First-principles data

MgZrCo2 [Fm-3m], neutral Co on the Zr site, cell size N_atoms = 32 by PBEsol => average outward movement of the atoms coordinating the defect site -0.121 Å, largest displacement magnitude among host-lattice atoms 0.121 Å